Calculations on holes in NaHSO4 (space group P21/c) with r2SCAN+SOC (remark: The holes are so heavy that they may hop rather than move in bands, which the calculation assumes) yield a thermopower at 900 K for a doping level of 1e+18 cm⁻³ of 852 uV/K, a thermopower at 900 K for a doping level of 1e+19 cm⁻³ of 654 uV/K, a thermopower at 900 K for a doping level of 1e+20 cm⁻³ of 455 uV/K and a thermopower at 900 K for a doping level of 1e+21 cm⁻³ of 254 uV/K.
Calculations on hole-type charge carriers in Nb₂FePtSn₂ (space group I4̄2d) with r2SCAN+SOC (remark: The undoped crystal's own electrons and holes change the coefficient by 10 μV/K or more up to 10¹⁸ per cm³ at 600 K and up to 10¹⁹ at 900 K, and the second set's often at heavier doping and lower temperature too. Those values, of which some even have their sign reversed, hang on the gap, and on giving electrons and holes the same relaxation time. HSE06 gives these bands a gap of 1.08 eV) yield a thermopower at 900 K for a doping level of 1e+18 cm⁻³ of -200 uV/K, a thermopower at 900 K for a doping level of 1e+19 cm⁻³ of 190 uV/K, a thermopower at 900 K for a doping level of 1e+20 cm⁻³ of 401 uV/K and a thermopower at 900 K for a doping level of 1e+21 cm⁻³ of 219 uV/K.
Calculations on mobile electrons in GaAlP₂S₈ (space group P222) with HSE06+SOC yield a thermopower at 900 K for a doping level of 1e+18 cm⁻³ of -792 uV/K, a thermopower at 900 K for a doping level of 1e+19 cm⁻³ of -593 uV/K, a thermopower at 900 K for a doping level of 1e+20 cm⁻³ of -395 uV/K and a thermopower at 900 K for a doping level of 1e+21 cm⁻³ of -200 uV/K.
With HSE06+SOC, we obtain for holes in Cu2ZnSiTeS3 (space group Cm) a thermopower at 900 K for a doping level of 1e+18 cm⁻³ of 725 uV/K, a thermopower at 900 K for a doping level of 1e+19 cm⁻³ of 527 uV/K, a thermopower at 900 K for a doping level of 1e+20 cm⁻³ of 329 uV/K and a thermopower at 900 K for a doping level of 1e+21 cm⁻³ of 137 uV/K.
With HSE06+SOC, we obtain for mobile electrons in Sr₃Mo₂N₆ (space group Imm2) a thermopower at 900 K for a doping level of 1e+18 cm⁻³ of -646 uV/K, a thermopower at 900 K for a doping level of 1e+19 cm⁻³ of -448 uV/K, a thermopower at 900 K for a doping level of 1e+20 cm⁻³ of -254 uV/K and a thermopower at 900 K for a doping level of 1e+21 cm⁻³ of -85 uV/K.
Calculations on mobile electrons in CaRhF₅ (space group C2/c) with r2SCAN+SOC (remark: The undoped crystal's own electrons and holes change the coefficient by 10 μV/K or more up to 10¹⁸ per cm³ at 900 K, and the second set's often at heavier doping and lower temperature too. Those values hang on the gap, and on giving electrons and holes the same relaxation time. r2SCAN usually makes a gap too narrow. HSE06 gives these bands a gap of 3.11 eV) yield a thermopower at 900 K for a doping level of 1e+18 cm⁻³ of -715 uV/K, a thermopower at 900 K for a doping level of 1e+19 cm⁻³ of -594 uV/K, a thermopower at 900 K for a doping level of 1e+20 cm⁻³ of -396 uV/K and a thermopower at 900 K for a doping level of 1e+21 cm⁻³ of -194 uV/K.
With r2SCAN+SOC, we obtain for hole-type charge carriers in Mg₂Ir₅AlB₂ (space group P4/mbm) (remark: The undoped crystal's own electrons and holes change the coefficient by 10 μV/K or more up to 10²¹ per cm³ at 300 K, up to 10²¹ at 600 K and up to 10²¹ at 900 K, and the second set's often at heavier doping and lower temperature too. Those values hang on the overlap, and on giving electrons and holes the same relaxation time. r2SCAN can close a real gap) a thermopower at 900 K for a doping level of 1e+18 cm⁻³ of 12 uV/K, a thermopower at 900 K for a doping level of 1e+19 cm⁻³ of 12 uV/K, a thermopower at 900 K for a doping level of 1e+20 cm⁻³ of 12 uV/K and a thermopower at 900 K for a doping level of 1e+21 cm⁻³ of 10 uV/K.
With r2SCAN+SOC, we obtain for hole-type charge carriers in KLi₃PbO₄ (space group P1̄) (remark: The holes are so heavy that they may hop rather than move in bands, which the calculation assumes) a thermopower at 900 K for a doping level of 1e+18 cm⁻³ of 866 uV/K, a thermopower at 900 K for a doping level of 1e+19 cm⁻³ of 668 uV/K, a thermopower at 900 K for a doping level of 1e+20 cm⁻³ of 470 uV/K and a thermopower at 900 K for a doping level of 1e+21 cm⁻³ of 271 uV/K.